Nd2Ta2O7Cl2 (space group C2/m) / r2SCAN, for its lowest face (remark: 4f levels left out) / surface energy γ 0.76 J m⁻² / ionisation potential (IP) of the facet 8.08 eV
Ti4SiN2 (space group Cmcm) / r2SCAN, for its lowest face / surface energy γ 1.69 J m⁻² / work function 3.83 eV